RPBE//r2SCAN+rVV10 predicts that the reaction O(surface) + F2(g) → 2 F(surface) + 1/2 O2(g) on fluorinated α-Al₂O₃(0001) (15.3 bridging F nm⁻²) after exchange of 1.5 O nm⁻² for 2 F apiece (1.37 nm² supercell) (remark: not checked against measurements; a rebuilt layer, which a real surface needn't reach) has an average ΔE of reaction over the coverage range from zero to the present coverage of -3.25 eV.
harmonic transition-state theory on RPBE//rev-vdW-DF2 predicts that the reaction Al(CH3)3F* + RhF5* → Al(CH3)2F* + Rh(CH3)F5* on Rh(111) (remark: a bond is so stretched that an adsorbate may be little more than its pieces; a pose with a barely broken bond is lower; only an estimate, as no saddle converged; further bonds break past the saddle) has a log10 of the site-normalized forward rate constant in s⁻¹ at unit coverages, 200 °C of -0.9, a log10 of the site-normalized forward rate constant in s⁻¹ at unit coverages, 300 °C of 1.4 and a log10 of the site-normalized forward rate constant in s⁻¹ at unit coverages, 400 °C of 3.0.
rev-vdW-DF2//r2SCAN+rVV10 gives an inhibitor layer of ethanethiol (bound by EtSH → C2H5S* + ½ H2) on bare TiN(100) surface (surface cell area 1.78 nm²) (remark: r2SCAN+rVV10 missed its lab check on layers' densities and losses) a saturation uptake per unit area, until sites run out or further molecules gain over 0.6 eV less than the first of 5.0 molecules per nm².
ωB97M-V//ωB97X-D3(BJ) predicts that the gas-phase DEA reaction e⁻ + MoS → Mo + S⁻ (remark: not checked against measurements) has a thermochemical reaction threshold ΔE(0 K) of 1.52 eV.
harmonic transition-state theory on RPBE//rev-vdW-DF2 predicts that the elementary step Al(CH₃)Br₂* → Al(CH₃)Br* + Br* on the Al-terminated (110) surface of γ-TiAl has a log10(k1/s⁻¹), forward step, T = 200 °C of 11.3, a log10(k1/s⁻¹), forward step, T = 300 °C of 11.5, a log10(k1/s⁻¹), forward step, T = 400 °C of 11.7, a log10 of the reverse reaction rate per site in s⁻¹ at unit coverages and 300 °C of 11.5 and a log10 of the probability of reaction per surface impingement from the gas at 300 °C of 0.0.
r2SCAN+rVV10 predicts that a 4-layer stack of H-MoTe2 in AbA BcB CaC AbA stacking (site order bottom to top, uppercase = anion, symmetric double-gate doping, Tel = 300 K, fixed ions) (remark: not checked against measurements) has a fraction of the 2DHG in layer 3 from the bottom at sheet density ps = 1×10¹³ cm⁻² of 0.32, a fraction of the 2DHG in layer 4 from the bottom at sheet density ps = 1×10¹³ cm⁻² of 0.43, a fraction of the 2DHG in layer 1 from the bottom at sheet density ps = 0.3×10¹³ cm⁻² of 0.02, a fraction of the 2DHG in layer 2 from the bottom at sheet density ps = 0.3×10¹³ cm⁻² of 0.15, a fraction of the 2DHG in layer 3 from the bottom at sheet density ps = 0.3×10¹³ cm⁻² of 0.37 and a fraction of the 2DHG in layer 4 from the bottom at sheet density ps = 0.3×10¹³ cm⁻² of 0.46.
r2SCAN+rVV10//rev-vdW-DF2 predicts that the reaction TaCl5* + AlH2* → TaCl4* + AlH2Cl* on Al-terminated Al3Ta(110) (remark: this method puts whole depositions too far uphill; the program warned about an electronic state) has a ΔEr (each adsorbed species calculated separately) of -1.53 eV.
transition-state theory on rev-vdW-DF2//r2SCAN+rVV10 predicts that the reaction SiH3(NiPr2) → SiH2(NiPr2)* + H* (SiH3(NiPr2) = (diisopropylamino)silane) at a full inhibitor layer of butanethiol (bound by BuSH → C4H9S* + ½ H2; 5.7 per nm²) on bare Ru(0001) (1.57 nm² cell, gas at 10 Pa) (remark: not checked against measurements; from a constrained structure, not a true saddle; with estimated vibrations) has an Arrhenius parameter Ea for the rate constant from the adsorbed state at 250 °C of 5.18 eV, a log10[k(250 °C)/s⁻¹] for the adsorbed precursor state reacting of -37.2 and a log10 γ (γ = reaction probability per collision) at 250 °C of -52.8.
rev-vdW-DF2//r2SCAN+rVV10 predicts that the reaction Ru(tmm)(CO)3 → Ru(tmm)(CO)2* + CO (Ru(tmm)(CO)3 = tricarbonyl(trimethylenemethane)ruthenium) at a full inhibitor layer of ethanol (bound by EtOH + OH* → C2H5O* + H2O; 5.6 per nm²), less one molecule per cell, on Cu₂O(100) model of the Cu native oxide, with 5.6 bridging OH sites per nm² (surface cell area 1.43 nm²) (remark: not checked against measurements) has a ΔETS (vs. separated reactants) of 2.08 eV, an activation energy from the adsorbed state of 2.63 eV, an ETS(inhibited) − ETS(uninhibited), each at its best site of 1.16 eV, an energy change of reaction from isolated reactants to adsorbed products of 0.88 eV and a ΔE_rxn (separated reactants → separated products) of 2.04 eV.
rev-vdW-DF2//r2SCAN+rVV10 gives Mo(CO)₆ adsorbed on monolayer MoS₂ (freestanding) (undissociated, 0.72 molecules/nm²) (remark: not checked against measurements) an adsorption energy (negative if bound) of -0.33 eV.
PBE0-D3(BJ)//ωB97X-D3(BJ) predicts that gaseous ZnEtBr (name: bromo(ethyl)zinc) (remark: not checked against measurements) has an AIE of 9.24 eV, an EA (adiabatic) of 0.33 eV and an E(neutral) − E(anion) at the anion's equilibrium geometry of 1.33 eV.
RPBE on r2SCAN+rVV10 geometries predicts that a zero-bias junction of w-Al₀.₇₅Sc₀.₂₅N(0001) with C-terminated TaC(111) on both sides (single-domain film of 8 cation layers, zigzag-chain ordering of the minority cation, abrupt interfaces, rocksalt TaC coherently strained to the film) (remark: not checked against measurements) has an out-of-plane electric field in the film (negative when opposite to the polarization) of 4.0 MV/cm.
rev-vdW-DF2 on r2SCAN+rVV10 geometries predicts that one K atom on free-standing monolayer 1H-MoTe2 with one Te vacancy in the upper face (remark: not checked against measurements) has a permeation barrier through the sheet from the upper side, relative to the adsorption site where the atom lands of 5.45 eV and a penetration barrier from below, relative to the landing site of 4.87 eV.
HSE06 + Boltzmann transport with a constant mean free path predicts that CGaSc₃ (No. 221) (geometry optimized at the r²SCAN level) (remark: the same calculation in r2SCAN missed its lab check; its Fermi surface is small, so slight doping could change this greatly) has an effective carrier density derived from the magnitude of the averaged Hall coefficient at 295 K of 0.0356 ×10²² cm⁻³ and a Hall mobility per nm of mean free path at 295 K of 7.44 cm2/V·s.
optB88-vdW//r2SCAN+rVV10 predicts that the reaction SiMe2(NMe2)2 → SiMe2(NMe2)* + NMe2* (SiMe2(NMe2)2 = bis(dimethylamino)dimethylsilane) on clean (111) facet of Cu (surface cell area 0.88 nm²) (remark: r2SCAN+rVV10 missed its lab check on barriers; a lower path may exist; crowded by its periodic images) has an activation energy from the adsorbed state of 1.46 eV and a ΔETS (vs. separated reactants) of 0.52 eV.
DFT (r2SCAN) predicts that an O atom (neighbours Ga at 1.86 Å (which has 4 O), In at 2.14 Å (4 O), In at 2.14 Å (5 O); 2.61 Å from the defect) at an O vacancy (charge +1; the missing O was bonded to 2 In, 1 Ga and 1 Zn; nearest metals Ga at 1.9 Å, Zn at 2.0 Å, In at 2.2 Å, In at 2.3 Å and Ga at 3.7 Å) in amorphous InGaZnO4 (cooled at 270 K/ps) (remark: not checked against measurements; a learned potential made the glass; it may ionize in a larger cell; this form is never the stable one in HSE06) has an isotropic hyperfine interaction constant of the ¹⁷O nucleus of -124 MHz, a principal ¹⁷O hyperfine coupling constant of smallest magnitude of -119 MHz, a ¹⁷O hyperfine principal value (intermediate in magnitude) of -120 MHz and a ¹⁷O hyperfine tensor eigenvalue of greatest magnitude of -132 MHz.